Formula  Case  Method  Remark  Hf 4f7/2 core-electron binding energy (CEBE) from the adsorbate-free substrate's vacuum level on a scale anchored to one measured line [eV]
α-quartz SiO2(10-10) with 7.6 vicinal silanols per nm²  Hf atom (in Cl3Hf; bonded to 3 Cl, and to 3 O of the surface) of the adsorbed product of the step O-H* + HfCl4 → O-HfCl3* + HCl, coverage 0.76 per nm²  PBEsol ΔSCF on r2SCAN+rVV10 geometries  its lab check passed, but had no case like this; its calibration, in a metal, may not carry over; the product may have lower forms; less sure for a transition metal in a compound  22.77